Q: What does r2SCAN+rVV10 give for the etch step (*O)SiF3 + HF(g) + MeOH(g) → *OH + CH3OH(g) + SiF4(g) (HF breaking the last Si-O back bond, with MeOH as the proton's relay; once the site has reacted with 1 HF) on α-quartz SiO2(0001) slab at a geminal hydroxyl coverage of 9.7 OH/nm² (simulation cell of 1.44 nm²)?
A: The length of the new O-H bond in the product is 0.98 Å.